DFT results

1. diamond-cubic Ge [Fd-3m], Bi on Ge's site next to P on Ge's site, at the measured lattice, charge +1, spin 1/2, about Cs symmetry, nucleus: Ge with 4 Ge at 2.44 to 2.45 Å, 5.95 Å from the atom with the most spin, mean of 2 alike: HSE (remark: this charge is never the stable one) site spin magnetisation (Voronoi-cell integration) 0.011 electrons, s-projected spin magnetization within the atom's PAW sphere 0.003 electrons, local p-channel spin population (PAW-sphere projection) 0.003 electrons
2. Rh [Fm3̄m], randomly placed F atoms on Rh sites, 2.9 per 100 lattice sites, atoms at rest, averaged over directions: r2SCAN + Kubo-Greenwood on PBEsol geometries (remark: many defects may have changed form on relaxing) electrical resistivity in the T → 0 limit 10.7 uOhm cm, residual resistivity per unit defect concentration 3.7 μΩ cm per % of sites
3. GaSb [F4̄3m], in tension along [110], other stresses relaxed: r²SCAN lowest phonon frequency at 17.5% tensile strain (small-supercell wavevectors, translational modes excluded, negative if imaginary) 1.46 THz
4. an uncharged 180° domain wall in an SnS-type monolayer of PbSnS2 (Sn and S above, Pb and S below), started on a row with a lower metal, two walls per 10 cells: r2SCAN+rVV10 (remark: not checked against measurements; the wall may be at a saddle, and functionals differ widely) domain wall formation energy (< 0 when stripe domains are lower in energy) 20.33 meV/Å, width of the domain wall from the steepest gradient between rows 7.0 Å, maximum polar displacement between domain walls normalized to the single-domain value 1
5. hydroxylated w-ZnO(0001) with a bridging OH coverage of 5.6 nm⁻², O atom (in C4H9O; bonded to C, and to 2 Zn of the surface) of the adsorbed product of the step OH* + tBuOH → OtBu* + H2O, coverage 0.92 per nm²: HSE06 ΔSCF on r2SCAN+rVV10 geometries (remark: the slab has an unscreened polarization field; the slab's own field lowers the top's lines by roughly 0.2 eV against the substrate's; the product may have lower forms) binding energy Eb of the oxygen 1s level with respect to the vacuum level of the surface without adsorbates (calibrated to one measured line) 533.92 eV, XPS chemical shift of O 1s from the substrate component 0.81 eV
6. monoclinic HfO₂ [P2₁/c], point defect Sr_Hf, charge -1, spin 1/2, about C1 symmetry, nucleus: Hf with 7 O at 1.97 to 2.30 Å, 2.09 Å from the atom with the most spin: HSE (remark: this charge is never the stable one; the isotropic part lacks core polarization) ¹⁷⁷Hf isotropic hyperfine parameter a_iso -22.9 MHz, axial part (A∥ − A_iso)/2 of the ¹⁷⁷Hf hyperfine tensor -1.07 MHz
7. F-substituted GaN(0001) (1.9 N per nm² → 3 F each, F/Ga_top = 3/4), removal of one surface atom as GaF3(g), 1.05 nm² cell: r2SCAN+rVV10 (remark: not checked against measurements; an upper bound; the polar slab has an unscreened field) energy required for removal at the least strongly held site found, any ligands being taken from the surface 4.94 eV
8. rutile TiO₂, point defect Fe_Ti, net spin 4 μB at charge +2 and 3 μB at charge +1: DD-r2SCAN (remark: one charge is never the lowest (negative U); the spin is unsure; depends on the cell's size; such values missed their lab check) vertical luminescence energy for conduction-band electron capture, initial defect charge +2 2.03 eV
9. α-Al₂O₃ [R3̄c], C_O–Zn_Al, in its lowest form at each charge: DD-r2SCAN (remark: the supercell may bias an open shell's anisotropy; not checked against measurements) lowest principal value of the force dipole tensor at defect charge q = -1, Fermi level at the top of the valence band (positive when it dilates the crystal) 10.9 eV, elastic dipole tensor, middle principal component, q = -1, EF at VBM, positive if the defect expands the lattice 17.1 eV, largest principal value of the elastic dipole tensor in charge state -1 with the Fermi level at the VBM (positive for lattice expansion) 27.4 eV
10. amorphous Ga-Zn oxide (Ga:Zn = 5:1), O atom (bonded to 3 Ga; 3.22 Å from the defect) at an O vacancy (charge +2; the missing O was bonded to 3 Ga; nearest metals Ga at 1.9 Å, Ga at 2.2 Å, Ga at 2.3 Å, Ga at 3.0 Å and Ga at 3.5 Å): r²SCAN (remark: not checked against measurements; a learned potential made the glass; without the cell's charged background, about 0.2 eV higher per unit of positive charge; with the core hole its sign may differ) initial-state O 1s core-level binding energy shift relative to the O average in the defect-free film 0.62 eV, initial-state contribution to the O 1s binding energy shift, referenced to the same atom with no defect present 0.12 eV
11. wurtzite AlN, Ca_Al–Ge_Al, charge -1, spin 1/2, about C1 symmetry, nucleus: Ca with 5 N at 2.19 to 2.96 Å, part of the defect, 3.28 Å from the atom with the most spin: PBEsol on HSE06 geometries (remark: this charge is never the stable one) CQ(⁴³Ca) -1.23 MHz, site spin magnetisation (Voronoi-cell integration) 0.002 electrons
12. reaction 1/2 [CoCl2]2(g) + 5/6 Si3H8(g) → CoSi2(s) + 1/2 SiCl4(g) + 10/3 H2(g): r2SCAN+rVV10//rev-vdW-DF2 (remark: this method missed its lab check, putting depositions too far uphill) electronic contribution to the reaction energy -3.64 eV, reaction free energy ΔG(T = 200 °C, pi = 1 bar for each gas) -4.61 eV, reaction free energy ΔG(T = 300 °C, pi = 1 bar for each gas) -4.79 eV, reaction free energy ΔG(T = 400 °C, pi = 1 bar for each gas) -4.97 eV
13. amorphous In-Ga-O with In:Ga = 2:1, Ga atom (bonded to 4 O; 3.74 Å from the defect) at interstitial H (charge +1; as a hydroxyl; nearest metals In at 2.6 Å, Ga at 2.6 Å, In at 2.7 Å, In at 2.8 Å and In at 3.5 Å): LAK on r2SCAN geometries (remark: such values missed their lab check; a learned potential made the glass) nuclear quadrupole coupling constant C_Q of ⁷¹Ga 13.8 MHz
14. α-cristobalite SiO₂(101) with a single-silanol density of 4.9 nm⁻², band of the antisymmetric C-H stretch of CH3 bonded to Hf (2 modes per cell) at the reacting site after the step O-H* + HfCp2Me2 → O-Hf(C5H5)2Me* + CH4, 1.6 nm² cell: r2SCAN+rVV10 (remark: such values missed their lab check in r2SCAN+rVV10; the product may have lower forms) intensity-weighted mean harmonic frequency 3071 1/cm, anharmonic wavenumber estimated from a Morse potential 2941 1/cm, ν̃_harm with H replaced by ²H 2271 1/cm
15. MoC [P6̄m2], chromium diffusing by the vacancy mechanism, on Mo's site, paired with a vacancy of Mo: optB86b-vdW on r2SCAN geometries m_Cr at the TS 0 μ_B
16. amorphous Ga-Zn-O with Ga:Zn = 1:1, Ga atom (bonded to 4 O; 3.17 Å from the defect) at interstitial H (charge -1; as a hydroxyl; nearest metals Zn at 2.4 Å, Ga at 2.4 Å, Zn at 2.4 Å, Zn at 2.6 Å and Ga at 3.2 Å): HSE06 on r2SCAN geometries (remark: such values missed their lab check; a learned potential made the glass; metals trap two of the electrons; includes a lasting rearrangement of the glass) nuclear quadrupole coupling constant C_Q of ⁷¹Ga 16.9 MHz
17. tungsten vacancy near the interface of amorphous HfO₂ on monolayer WS₂, 3.1 Å into the monolayer WS2 from interface 2, at a site bonded to 6 S: HSE06+D3(BJ) (remark: one site in one model; the carrier is trapped on other atoms nearby) net magnetic moment (spin only) in charge state +1 1 μ_B, minimum sulfur–sulfur separation across the vacancy in the +1 charge state 2.88 Å, peak single-atom spin from Hirshfeld population analysis, on W, in the +1 charge state 0.30 μ_B
18. a-InGaZnO (In:Ga:Zn = 2:1:3), O atom (of a hydroxyl; neighbours Zn at 2.07 Å (which has 5 O), In at 2.23 Å (6 O), In at 2.30 Å (6 O); H at 0.986 Å; 0.99 Å from the defect) at interstitial H (charge +1; as a hydroxyl; nearest metals In at 2.3 Å, Zn at 2.5 Å, In at 2.6 Å, Zn at 3.0 Å and In at 3.1 Å), 1 eV broadening, energy scale calibrated to ZnO's measured peak: r2SCAN with a full core hole (remark: such values missed their lab check; a learned potential made the glass) E_onset (O K-edge, σ = 0.25 Mb) 533.75 eV, O K-edge XAS centroid (528–548 eV) 539.00 eV, 1st peak energy in O K-XANES (of 2 peaks) 536.4 eV, position of the 2nd of 2 oxygen K-edge absorption peaks 539.1 eV
19. lone Mn adatom at a step of Al(100) whose edge runs along a close-packed row: transition-state theory on PBEsol with r2SCAN+rVV10's prefactor (remark: the same calculation in r2SCAN+rVV10 missed its lab check on barriers; the adatom is metastable, as it's lower once it enters or rearranges the surface; the prefactor is assumed, and may be tenfold off; only a scale, as the barrier is under 3 kT) single-path rate of adatom descent at the step via atomic exchange at 250 °C 4.3e+11 s⁻¹, single-path rate of adatom descent at the step via atomic exchange at 400 °C 7.3e+11 s⁻¹
20. a-InGaZnO (In:Ga:Zn = 3:2:1), O atom (of a hydroxyl; neighbours Ga at 1.97 Å (which has 5 O), In at 2.22 Å (6 O), In at 2.47 Å (6 O); H at 0.975 Å; 0.97 Å from the defect) at interstitial H (charge +1; as a hydroxyl; nearest metals Ga at 2.4 Å, In at 2.6 Å, Ga at 2.7 Å, Ga at 2.7 Å and In at 3.2 Å), 1 eV broadening, energy scale calibrated to ZnO's measured peak: r2SCAN with a full core hole (remark: not checked against measurements; a learned potential made the glass) O K-edge absorption intensity at the top of peak 1 of 2 (as a cross section) 1.25 Mb, X-ray absorption cross-section σ at the 2nd of 2 O K-edge peaks 0.89 Mb
21. fluorine diffusion from below toward the Mo(111) surface, 1.9 F atoms/nm², from its most stable site up to 2.15 Å deep to that on the surface: RPBE + harmonic transition-state theory on rescaled rev-vdW-DF2 geometries and vibrations (remark: not checked against measurements) decimal logarithm of the rate constant k in reciprocal seconds at 200 °C 5.8, decimal logarithm of the rate constant k in reciprocal seconds at 300 °C 7.0, decimal logarithm of the rate constant k in reciprocal seconds at 400 °C 7.9
22. Al(CH₃)₃ on the N(CH₃)₂-modified Al₃Ta(110) slab (aluminum termination, initial N(CH₃)₂ surface density 3.6 per nm²), 1.4 nm² cell: rev-vdW-DF2 (remark: this method missed its lab check on clean surfaces; it may split as it lands; an adsorbed state may be short-lived; it binds differently on the clean surface) change in E_ads with respect to the pristine surface (positive = less strongly bound) 0.65 eV
23. Ta4N5 [I4/m], Au on N's site, the lowest of the inequivalent sites: RPBE on r2SCAN geometries (remark: not checked against measurements) solution energy of Au relative to bulk Au and N₂ 4.66 eV
24. ZrO₂(001) (monoclinic, hydroxylated, 7.5 bridging OH/nm²), band of the bend of OH bonded to two Zr (the 3rd highest in wavenumber of 4 such; 3 modes per cell) at the reacting site after the step O-H* + MoO2Cl2 → O-MoO2Cl* + HCl, 1.1 nm² cell: GGA-PBEsol (remark: not checked against measurements; the product may have lower forms; rough, from few k-points) IR band intensity per simulation cell (sum over both field directions parallel to the surface) 630 km/mol
25. dissociation of adsorbed SiH₃N(CH₃)₂ into adsorbed N(CH₃)₂ and SiH₃ on the Co/Si-terminated CoSi(100) surface bearing 1.3 N,N'-diisopropylacetamidinate (iPr-amd) per nm², 1.56 nm² cell, iPr-amd: N,N'-diisopropylacetamidinate: harmonic transition-state theory on r2SCAN+rVV10//rev-vdW-DF2 (remark: the same calculation in rev-vdW-DF2 missed its lab check on clean surfaces' barriers; it may split as it lands; the program warned about an electronic state; only an estimate, as no saddle converged; the slab's lower magnetic state isn't used; may be too fast, as any rise to the separated fragments isn't counted) 200 °C forward rate constant, log10(k/s⁻¹) 1.0, 300 °C forward rate constant, log10(k/s⁻¹) 3.1, 400 °C forward rate constant, log10(k/s⁻¹) 4.6
26. amorphous In-Zn-O with In:Zn = 1:3, Zn atom (bonded to 4 O; 2.76 Å from the defect) at an O vacancy holding one H (charge -1; as H on metal; the missing O was bonded to 1 In and 3 Zn; nearest metals Zn at 1.9 Å, Zn at 2.0 Å, Zn at 2.1 Å, In at 2.2 Å and Zn at 3.1 Å): LAK on r2SCAN geometries (remark: such values missed their lab check; a learned potential made the glass; it may ionize in a larger cell; metals trap two of the electrons, and in HSE06 such forms are almost never as stable as charge +1) ⁶⁷Zn NMR quadrupolar coupling parameter C_Q -23.1 MHz
27. InGaZnO4, recoiling O atom, layered, Ga/Zn-ordered structure, axes b < a < c, bonded to 2 Ga and 2 Zn, 182-atom cell at 0 K, kicked about 3° off [-100], 58° from pointing at a bonded neighbour, on a line that passes 0.5 Å from the Ga atom 3.9 Å ahead, one trajectory after a recoil of 24.8 eV: PBEsol on r2SCAN geometries (remark: not checked against measurements; may be off, as a trajectory didn't conserve energy well) trajectory maximum of E_pot − E_pot(perfect crystal) 17.48 eV
28. wurtzite AlN(0001) sandwiched between short-circuited Ru(0001) electrodes, 8 cation planes thick, hcp Ru strained to fit the film, abrupt single-domain model, with 2/3 N added for each outermost cation at its top interface, at the bottom electrode: LDA on r2SCAN+rVV10 geometries (remark: the same calculation in r2SCAN+rVV10 missed its lab check; includes any change in the interface's bonding) change in electron barrier height on polarisation reversal (pointing away from the electrode minus towards it) -0.05 eV
29. clean Si(111)-2×2 adatom surface, reaction In(CH3)3(g) → In(CH3)2* + CH3* (dissociative adsorption; In(CH3)2 goes to the Si rest atom and CH3 to the Si adatom) at an adatom and the nearest rest atom (bare Si and bare Si), 1.54 nm² cell: r2SCAN+rVV10 (remark: this method missed its lab check on barriers) ΔE‡ (from the adsorbed state) 0.04 eV, transition state energy with respect to the isolated reactants -1.12 eV, reverse reaction barrier 1.75 eV
30. hydroxyl-terminated bixbyite Y₂O₃(111) with 3.1 bridging OH groups per square nanometer, C atom (in C2H5Zn; bonded to 2 H, C and Zn) of the adsorbed product of the step O-H* + ZnEt2 → O-ZnEt* + C2H6, coverage 0.52 per nm²: r2SCAN ΔSCF on r2SCAN+rVV10 geometries (remark: not checked against measurements; the product may have lower forms) CLS of C 1s relative to C bonded to 2 H, C and Zn in diethylzinc vapour -1.42 eV, C 1s core-level binding energy shift, initial-state term, relative to C bonded to 2 H, C and Zn in diethylzinc vapor -0.45 eV, final-state (screening) part of the C 1s shift (relative to C bonded to 2 H, C and Zn in gaseous ZnEt2) -0.97 eV
31. gas-phase ion-pair formation e⁻ + Ti(NMe2)3(SMe) → Ti(NMe2)3⁺ + SMe⁻ + e⁻: r2SCAN-D4//ωB97X-D3(BJ) (remark: not checked against measurements) thermodynamic threshold energy at 0 K 7.16 eV
32. adsorbed SiBrI₃ on the Mo–Si-terminated t-MoSi₂(110) surface (t = tetragonal): RPBE//rev-vdW-DF2 (remark: the same calculation in rev-vdW-DF2 missed its lab check on binding energies) harmonic Gibbs free energy of adsorption at 10 Pa and 200 °C -0.08 eV, harmonic Gibbs free energy of adsorption at 10 Pa and 300 °C 0.19 eV, harmonic Gibbs free energy of adsorption at 10 Pa and 400 °C 0.46 eV